DFT results

formula	space group	method	absorption cross section per particle volume (C_abs/V) for a small sphere immersed in water, 400 to 700 nm [μm²/μm³]	absorption cross section per particle volume (C_abs/V) for a small sphere immersed in water, 700 to 1350 nm [μm²/μm³]
SnPt12Hf3	P4/mmm	DFT (r2SCAN)	7.5	1.9
Co2YAs2	P4/nmm	DFT (r2SCAN)	16	7.5
BaAl2Si2	Pnma	DFT (r2SCAN)	6.6	1.3
NiNbZr	P2_1/m	DFT (r2SCAN)	13	3.4
In3ZrSc4	I4/mmm	DFT (r2SCAN)	18	5.9
Al3RhCa2	R-3m	DFT (r2SCAN)	24	5.6
ZnRhY	P-62m	DFT (r2SCAN)	15	4.7
Y3Ca	P-6m2	DFT (r2SCAN)	22	5.9
ScHf2NbC4	P2/m	DFT (r2SCAN)	15	6.2
CrMoV2	F-43m	DFT (r2SCAN)	9.4	4.1
Ba2Au3Al4Ge	P-4m2	DFT (r2SCAN)	20	5.5
Hf4C2AsP	P-6m2	DFT (r2SCAN)	12	8.3